Computed values

Within DFT-LDA, AgAlTe2 (I-42d) (+3% uniaxial strain along [100], other dimensions held) is found to have a minimum optical phonon frequency ω_min at the Γ point (imaginary modes negative) of 37.38 cm^-1.

LaIn3 (Pm-3m) (on the lattice of LuIn3) was studied in GGA-PBEsol, where its minimum optical phonon frequency ω_min at the Γ point (imaginary modes negative) equals 97.61 cm^-1.